DFT results

amorphous 1:3:6 indium-gallium-zinc oxide, In atom (neighbours O at 2.12, 2.14, 2.18 and 2.20 Å; H at 1.84 Å; nearest metal Zn at 3.24 Å; 1.84 Å from the defect) at an O vacancy holding two H (charge 0; as two H on metals; the missing O was bonded to 3 In and 1 Zn; nearest metals Zn at 2.3 Å, In at 2.3 Å, In at 2.4 Å, In at 2.5 Å and In at 3.0 Å) by HSE06 on r²SCAN geometries (remark: such values missed their lab check, which had only other elements; a learned potential made the glass) -> quadrupole coupling C_Q of ¹¹⁵In -213 MHz, field-gradient asymmetry η 0.67
amorphous 1:1:2 indium-gallium-zinc oxide, In atom (bonded to 6 O at 2.10 to 2.29 Å), defect-free, quenched sample 8 by r2SCAN meta-GGA (remark: such values missed their lab check, which had only other elements; a learned potential made the glass) -> quadrupole coupling C_Q of ¹¹⁵In -153 MHz, field-gradient asymmetry η 0.78